First-principles data

hydroxylated monoclinic HfO2(-111) surface (2.3 terminal OH/nm², 2.3 bridging OH/nm²), Mo atom (bonded to 4 N, and to 2 O of the surface) of intact adsorbed Mo(NtBu)2(NMe2)2, coverage 0.57 per nm² / r2SCAN+rVV10 / min. Mo-N bond distance 1.74 Å / maximum bond distance r_max(Mo–N) 2.17 Å / Mo–O bond length to the surface 2.43 Å / height along the surface normal, measured from the adsorbate-free slab's topmost heavy atom 1.2 Å